[harmonic transition-state theory on rev-vdW-DF2] the reaction MoCp(CO)2(NO)* → Mo(cyclo[CCHCHCHCH])(CO)2(NO)* + H* on Mo(110) precovered with 1.1 (Cp) per nm², 1.75 nm² cell (remark: this method missed its lab check on clean surfaces' barriers; the barrier may be too high, as the path starts above the reactants' lowest state; may be too fast, as any rise to the separated fragments isn't counted): log10 of the reaction probability per collision from the gas (300 °C, if the layer doesn't block it) = 0.0
[harmonic transition-state theory on rev-vdW-DF2] HCOOH* dissociation to COOH* + H* on CO/Rh(111) with 6.0 CO species/nm², supercell area of 1.01 nm² (remark: this method missed its lab check on clean surfaces' barriers; any barrier to entering the layer is left out): log10 of the reaction probability per collision from the gas (300 °C, if the layer doesn't block it) = -0.4
[harmonic transition-state theory on optB88-vdW//rev-vdW-DF2] the reaction Ru(acac)2(CO)2* → Ru(acac)(CO)2* + acac* on Ru(0001) precovered with 1.9 acac per nm², 1.59 nm² cell, acac: acetylacetonate (remark: the same calculation in rev-vdW-DF2 missed its lab check on clean surfaces' barriers; a lower path may have been missed; any barrier to entering the layer is left out; DFT didn't follow the whole path; may be too fast, as any rise to the separated fragments isn't counted): log10 of the reaction probability per collision from the gas (300 °C, if the layer doesn't block it) = 0.0
[harmonic transition-state theory on RPBE//rev-vdW-DF2] reaction CuCl* → Cu* + Cl* on Al-terminated θ-CuAl2(001) precovered with 6.8 CH3 per nm², supercell area of 1.46 nm² (remark: the saddle has no imaginary mode on a rigid slab; the surface itself rearranges; the layer rearranges into a higher form than its reference, and a lower one may exist): log10 of the reaction probability per collision from the gas (300 °C, if the layer doesn't block it) = 0.0
[harmonic transition-state theory on r²SCAN+rVV10//rev-vdW-DF2] dissociation of adsorbed NH₃ to adsorbed NH₂ and H on Ir(111) with 1.9 preadsorbed acetylacetonate ligands per nm², 1.61 nm² cell, acac: acetylacetonate (remark: the same calculation in rev-vdW-DF2 missed its lab check on clean surfaces' barriers; any barrier to entering the layer is left out): log10 of the reaction probability per collision from the gas (300 °C, if the layer doesn't block it) = -1.0
[harmonic transition-state theory on rev-vdW-DF2] the reaction MoH2Cp2* → MoHCp2* + H* on Si-terminated tetragonal MoSi2(112) precovered with 15.7 Si per nm², 1.65 nm² cell (remark: this method missed its lab check on clean surfaces' barriers; the barrier may be far too high, as the path may not begin at the reactant's lowest pose; the search may have missed a lower arrangement of the layer; the layer is metastable; may be too fast, as any rise to the separated fragments isn't counted): log10 of the reaction probability per collision from the gas (300 °C) = -0.1